According to PBE, orthorhombic Ti₂CuAl (space group Cmmm, no. 65) (P = 6 GPa) has a density of states N(E) averaged over approximately E_F ± 0.2 eV of 1.012 states/eV per atom and a mean Fermi speed of 3.052 10⁵ m/s.
According to r²SCAN, W3Ti4MoSi8 (space group Pm) (+0.8% biaxial strain in the (010) plane) has a largest W–ligand distance in the first coordination shell of 2.646 Å and an ε_zz (z normal to the (010) plane) of -0.915 %.